Calculated properties

formula  case  method  remark  harmonic frequency ω [cm⁻¹]  ν̃_harm with H replaced by ²H [cm⁻¹]
a-SiO₂ (4.1 OH/nm²)  band of the C-C stretch of CH bonded to two C and Hf (the lower in wavenumber of 2 such; one mode per cell) at the reacting site after the step O-H* + O-Hf(C5H5)(NMe2)2* → (O)2Hf(C5H5)(NMe2)* + HNMe2 (earlier: HfCp(NMe2)3 binds at O-H and loses NMe2 as HNMe2), lateral cell size 1.5 nm²  r2SCAN+rVV10  such values missed their lab check in r2SCAN+rVV10; one small patch, and a learned potential made the glass; the product may have lower forms  1148  1089